DFT results

crystal & case & theory & remark & result \\
\hline
outward diffusion of B at the Al/Rh-terminated RhAl(110) surface & 1.3 B atoms/nm², from its most stable site up to 2.15 Å deep to that on the surface & RPBE on rescaled rev-vdW-DF2 geometries & not checked against measurements; run without spin, though it may be magnetic & overall barrier (without zero-point energy) 0.06 eV \\
H diffusion into the Al/Ru-terminated RuAl(110) surface & the most weakly bound atom of an adsorbed layer of 10.5 H atoms/nm² (8 per cell), with the others left on the surface, from its most stable site up to 2.15 Å deep to that 2.15 to 4.3 Å deep & r²SCAN+rVV10 on rescaled rev-vdW-DF2 geometries & not checked against measurements; the slab may have a lower magnetic state & overall barrier (without zero-point energy) 0.12 eV \\
amorphous-phase HfO$_2$, θ(F) = 6.7 nm⁻² & ligand transfer F* + Al(CH3)3 → CH3* + AlF(CH3)2, which hands CH3 to a top Hf atom (originally bonded to 5 F and 1 O), 1.19 nm² cell & HSE06-D3(BJ)//r²SCAN+rVV10 & r2SCAN+rVV10 missed its lab check on barriers; a higher saddle may lie on the way; a lower path may exist; a more strongly bound state lies off this path; one patch of a glass that a learned potential made; the surface is metastable, as it has a lower form & overall barrier (largest rise from any state to a later one, desorption included) 1.68 eV \\
(0001)-oriented beta-Si$_3$N$_4$ with surface concentrations of 6.0 NH$_2$/nm2 and 6.0 NH/nm2 & reaction N-H* + Sn(tBu)(NMe2)3 → N-Sn(tBu)(NMe2)2* + HNMe2 (first ligand exchange), 1.50 nm² cell & HSE06-D3(BJ)//r²SCAN+rVV10 with a ωB97M-V cluster correction & r2SCAN+rVV10 missed its lab check on barriers; includes a rearrangement after desorption & overall barrier (largest rise from any state to a later one, desorption included) 1.36 eV \\
inward phosphorus diffusion at IrSi(011) (Si-terminated) & axes b < a < c, 1.3 P atoms/nm², from its most stable site on the surface to that up to 2.15 Å deep & BEEF-vdW on rescaled rev-vdW-DF2 geometries & not checked against measurements; a lower route may have been missed; the saddle leads to a state with a displaced host atom & overall barrier (without zero-point energy) 2.33 eV \\
hydroxylated α-cristobalite SiO$_2$(101) with 4.9 single silanols per nm² & reaction O-AlMeCl* + OH → O-AlMe(OH)* + Cl (ligand's substitution by a radical; following O-H* + AlMe2Cl → O-AlMeCl* + CH4; the grafted Al is bonded to one O and one OH of the surface), 1.63 nm² cell & rev-vdW-DF2//r²SCAN+rVV10 & not checked against measurements; no saddle was found & overall barrier (largest rise from any state to a later one, desorption included) 0.58 eV \\
InF$_3$ (01$\bar{1}$2) surface & ligand transfer F* + SiCl2(CH3)2 → Cl* + SiFCl(CH3)2, which hands Cl to a top In atom (originally bonded to 6 F), 1.17 nm² cell & HSE06-D3(BJ)//r²SCAN+rVV10 & r2SCAN+rVV10 missed its lab check on barriers; a more strongly bound state lies off this path & overall barrier (largest rise from any state to a later one, desorption included) 0.43 eV \\
nitrogen in-diffusion at the stepped Ru(10$\bar{1}$5) surface & the most weakly bound atom of an adsorbed layer of 9.9 N atoms/nm² (10 per cell), with the others left on the surface, from its most stable site on the surface to that up to 2.15 Å deep & RPBE on rescaled rev-vdW-DF2 geometries & not checked against measurements; metastable, as a structure with two adatoms bonded lies lower; the saddle leads to a state with another adatom moved & overall barrier (without zero-point energy) 1.56 eV \\
H-terminated Si(110) (one H per surface Si atom) & etch step (*Si)(*SiH)2SiH + F(g) → (*Si)(*SiH)2Si• + HF(g) (F• taking H), 1.25 nm² cell & HSE06-D3(BJ)//r²SCAN+rVV10 & this method missed its lab check on barriers; a lower path may exist; no saddle was found; semilocal DFT tends to lower or remove radicals' barriers & overall barrier (largest rise from any state to a later one, desorption included) 0.18 eV \\
migration of the F atom from a deeper site toward the Si-terminated (021) surface of ZrSi$_2$ & axes c < a < b, the most weakly bound atom of an adsorbed layer of 4.9 F atoms/nm² (3 per cell), with the others left on the surface, from its most stable site 2.58 to 5.16 Å deep to that up to 2.58 Å deep & BEEF-vdW on rescaled rev-vdW-DF2 geometries & not checked against measurements; the saddle leads to a state with another adatom moved & overall barrier (without zero-point energy) 0.45 eV \\
nitrogen in-diffusion at the stepped Rh(211) surface & the most weakly bound atom of an adsorbed layer of 5.6 N atoms/nm² (4 per cell), with the others left on the surface, from its most stable site on the surface to that up to 2.15 Å deep & BEEF-vdW on rescaled rev-vdW-DF2 geometries & not checked against measurements; metastable, as a structure with two adatoms bonded lies lower & overall barrier (without zero-point energy) 0.87 eV \\
F diffusion into the Si/Ti-terminated Ti$_5$Si$_3$(0001) surface & 2.1 F atoms/nm², from its most stable site up to 2.15 Å deep to that 2.15 to 4.3 Å deep & RPBE on rescaled rev-vdW-DF2 geometries & not checked against measurements; not fully relaxed & overall barrier (without zero-point energy) 1.51 eV \\
(01$\bar{1}$2) surface of α-AlF$_3$ at its hexacoordinate site & ligand transfer F* + AlCl(CH3)2 → CH3* + AlFCl(CH3), which hands CH3 to a top Al atom (originally bonded to 6 F; already with 1 CH3 in place of as many F), 1.92 nm² cell & r²SCAN+rVV10 & this method missed its lab check on barriers; a lower path may exist; the product has a lower form & overall barrier (largest rise from any state to a later one, desorption included) 4.36 eV \\
outward diffusion of H at the W(100) surface & 1.2 H atoms/nm², from its most stable site 2.15 to 4.3 Å deep to that up to 2.15 Å deep & BEEF-vdW on rescaled rev-vdW-DF2 geometries & the same calculation in rev-vdW-DF2 missed its lab check & overall barrier (without zero-point energy) 0.36 eV \\
zinc-blende ZnS(110) with one H$_2$S per top Zn, two thirds intact and one third split into SH and H & etch step *Zn + *SH + HF(g) + HF(g) → *Zn-F + HF(g) + H2S(g) (HF turning SH into H2S, with a second HF as the proton's relay), 1.22 nm² cell & HSE06-D3(BJ)//r²SCAN+rVV10 & not checked against measurements; a better way to the gas may need less; a lower path may exist; other bonds change too; the products lie above the transition state; the reference surface relaxed to a lower form; the saddle covers only part of the step & overall barrier (largest rise from any state to a later one, desorption included) 2.12 eV \\
hydroxylated (111) surface of bixbyite-type In$_2$O$_3$, bearing 3.4 bridging OH groups per square nanometre & reaction O-H* + ZrCp(NMe2)3 → O-Zr(C5H5)(NMe2)2* + HNMe2 (first ligand exchange), 1.78 nm² cell & r²SCAN+rVV10 & this method missed its lab check on barriers; a barrierless path may exist; the path ends above the lowest product, and the step's own rise may be far lower & overall barrier (largest rise from any state to a later one, desorption included) 0.96 eV \\
GaN(10$\bar{1}$0) with each topmost Ga capped by one NH$_2$ and each topmost N by one H & etch step *Ga + *NH2 + HF(g) + H2O(g) → *Ga-F + H2O(g) + NH3(g) (HF turning NH2 into NH3, with H2O as the proton's relay), 0.99 nm² cell & r²SCAN+rVV10 & not checked against measurements; a better way to the gas may need less & overall barrier (largest rise from any state to a later one, desorption included) 0.99 eV \\
near-surface diffusion of atomic C into the Mo(100) slab & 1.3 C atoms/nm², from its most stable site on the surface to that up to 2.15 Å deep & RPBE on rescaled rev-vdW-DF2 geometries & the same calculation in rev-vdW-DF2 missed its lab check & overall barrier (without zero-point energy) 3.88 eV \\
Ta(110) with 7.3 F/nm² on the terrace & etch step *TaOF + *F → TaOF2(g) (the Ta is an adatom, and takes F from the terrace), 1.23 nm² cell & r²SCAN+rVV10 & not checked against measurements; a higher saddle may lie on the way; the open-shell product is less sure & overall barrier (largest rise from any state to a later one, desorption included) 4.87 eV \\
migration of the F atom from a deeper site toward the Si-terminated (110) surface of Mo$_3$Si & the most weakly bound atom of an adsorbed layer of 10.3 F atoms/nm² (7 per cell), with the others left on the surface, from its most stable site up to 2.15 Å deep to that on the surface & RPBE on rescaled rev-vdW-DF2 geometries & not checked against measurements; the saddle leads to a state with another adatom moved & overall barrier (without zero-point energy) 0.23 eV \\
diamond(100)-(2×1), with one H on each dimer atom & etch step (*C)2(*CH)CH + O(g) → (*C)2(*CH)C• + OH(g) (O• taking H), 1.01 nm² cell & RPBE//r²SCAN+rVV10 & r2SCAN+rVV10 missed its lab check on barriers; a spin crossing wasn't calculated; no saddle was found; other bonds change too; semilocal DFT tends to lower or remove radicals' barriers & overall barrier (largest rise from any state to a later one, desorption included) 0.88 eV \\
migration of the H atom from a deeper site toward the Si-terminated (011) surface of PtSi & axes b < a < c, the most weakly bound atom of an adsorbed layer of 10.1 H atoms/nm² (8 per cell), with the others left on the surface, from its most stable site up to 2.37 Å deep to that on the surface & rev-vdW-DF2 & not checked against measurements & overall barrier (without zero-point energy) 0.22 eV; zero-point correction to the barrier 0.01 eV; rate prefactor (300 °C) 7e+12 s⁻¹ \\
ScF3(100) at its fivefold site & ligand transfer F* + AlCl(CH3)2 → CH3* + AlFCl(CH3), which hands CH3 to a top Sc atom (originally bonded to 5 F; already with 2 CH3 in place of as many F), 1.62 nm² cell & rev-vdW-DF2//r²SCAN+rVV10 & r2SCAN+rVV10 missed its lab check on barriers; a lower path may exist; other bonds change too; the product has a lower form & overall barrier (largest rise from any state to a later one, desorption included) 3.49 eV \\
surface-fluorinated β-Ga$_2$O$_3$(010), 11.6 F nm⁻² & ligand transfer F* + AlCl2(CH3) → Cl* + AlFCl(CH3), which hands Cl to a top Ga atom (originally bonded to 3 F and 2 O), 1.37 nm² cell & ωB97M-V//r²SCAN+rVV10 & r2SCAN+rVV10 missed its lab check on barriers; a higher saddle may lie on the way; a lower path may exist; a more strongly bound state lies off this path; the surface is metastable, as it has a lower form & overall barrier (largest rise from any state to a later one, desorption included) 1.92 eV \\
out-diffusion of O toward the Mo/Si-terminated t-MoSi$_2$(110) surface & 1.9 O atoms/nm², from its most stable site 2.15 to 4.3 Å deep to that up to 2.15 Å deep & BEEF-vdW on rescaled rev-vdW-DF2 geometries & not checked against measurements & overall barrier (without zero-point energy) 0.79 eV \\
hydroxylated α-Al$_2$O$_3$(0001), with 15.3 bridging OH per nm² & reaction O-AlMeCl* + H2O2 → O-AlCl(OMe)* + H2O (oxidant's insertion; following O-H* + AlMe2Cl → O-AlMeCl* + CH4; the grafted Al is bonded to one O and two OH of the surface), 1.37 nm² cell & rev-vdW-DF2//r²SCAN+rVV10 & not checked against measurements & overall barrier (largest rise from any state to a later one, desorption included) 0.58 eV \\
LiF (100) surface & ligand transfer F* + Ti(NMe2)4 → NMe2* + TiF(NMe2)3, which hands NMe2 to a top Li atom (originally bonded to 5 F), 1.18 nm² cell & RPBE//r²SCAN+rVV10 & r2SCAN+rVV10 missed its lab check on barriers; a higher saddle may lie on the way; a lower path may exist; the saddle may be that of another motion & overall barrier (largest rise from any state to a later one, desorption included) 3.33 eV \\
inward diffusion of O at the C49-TiSi$_2$(021) surface terminated by Si & axes a < c < b, the most weakly bound atom of an adsorbed layer of 4.9 O atoms/nm² (4 per cell), with the others left on the surface, from its most stable site up to 2.37 Å deep to that 2.37 to 4.73 Å deep & r²SCAN+rVV10 on rescaled rev-vdW-DF2 geometries & not checked against measurements; the real surface would probably be partly covered by its own adatoms & overall barrier (without zero-point energy) 1.93 eV \\